Simulation summary

kosmochlor (NaCrSi<sub>2</sub>O<sub>6</sub>) by PBE+D3 -> C33 272 GPa, C44 66.7 GPa, C66 95.7 GPa
zinc-blende aluminum phosphide [F-43m] by HSE06 -> average volume per atom 20.6 Å³/atom